Simulation summary

YFeCoP2 [I-4m2, tetragonal] was studied in DFT-r2SCAN, where its max. atomic-sphere spin moment m_s equals 1.53 μB.
Within DFT-r2SCAN, HfCo4Ir [F-43m] is found to have a bulk modulus B of 221 GPa.